First-principles data

ωB97X-D3(BJ) gives gaseous SiMe2(vinyl)⁻ (singlet, anion of: dimethyl(vinyl)silicon) a zero-point energy of 3.111 eV. ωB97X-D3(BJ) predicts that gaseous NbO2Br (name: bromodioxoniobium) has a zero-point energy of 0.186 eV. ωB97X-D3(BJ) gives gaseous SiHCl⁻ (doublet, anion of: chlorosilylene) a zero-point energy of 0.189 eV. ωB97X-D3(BJ) gives gaseous ZrI⁻ (triplet, anion of: zirconium monoiodide) a zero-point energy of 0.011 eV and a harmonic wavenumber of 181 cm-1. ωB97X-D3(BJ) predicts that gaseous BBr3(SMe2)⁻ (doublet, in loosely held pieces, anion of: tribromo(dimethyl sulfide)boron) has a zero-point energy of 2.081 eV. ωB97X-D3(BJ) gives gaseous Sc(NCO)3⁻ (doublet, anion of: tris(isocyanato)scandium) a zero-point energy of 1.044 eV. ωB97X-D3(BJ) gives gaseous As(SiMe3)Cl2⁻ (doublet, anion of: dichloro(trimethylsilyl)arsine) a zero-point energy of 3.103 eV. ωB97X-D3(BJ) gives gaseous RhCp(PMe3) (name: (cyclopentadienyl)(trimethylphosphine)rhodium) (remark: a ground state's spin is unsure) a zero-point energy of 5.425 eV. ωB97X-D3(BJ) predicts that gaseous BH(NEt2)⁺ (singlet, cation of: (diethylamido)hydridoboron) has a zero-point energy of 4.136 eV. ωB97X-D3(BJ) gives gaseous SnMe3(dmp)⁺ (doublet, rearranged, cation of: (3-dimethylaminopropyl)trimethyltin) a zero-point energy of 7.566 eV. ωB97X-D3(BJ) gives gaseous B(OMe)3 (name: trimethoxyborane) a zero-point energy of 3.650 eV. ωB97X-D3(BJ) predicts that gaseous Co(CO)3⁻ (singlet, anion of: tricarbonylcobalt) has a zero-point energy of 0.643 eV, a lowest harmonic wavenumber of 46 cm-1 and a highest harmonic wavenumber of 2047 cm-1. ωB97X-D3(BJ) gives gaseous Rh(acac)⁻ (doublet, anion of: (acetylacetonato)rhodium) (remark: a ground state's spin is unsure) a zero-point energy of 3.035 eV. ωB97X-D3(BJ) predicts that gaseous Hf(EtCp)(NMe2)2 (name: bis(dimethylamido)(ethylcyclopentadienyl)hafnium) has a zero-point energy of 8.300 eV. ωB97X-D3(BJ) predicts that gaseous TaCl3Br2 (name: dibromotrichlorotantalum) has a zero-point energy of 0.158 eV, a lowest harmonic wavenumber of 46 cm-1 and a highest harmonic wavenumber of 420 cm-1. ωB97X-D3(BJ) predicts that gaseous RhOBr2⁺ (triplet, cation of: dibromooxorhodium) has a zero-point energy of 0.128 eV.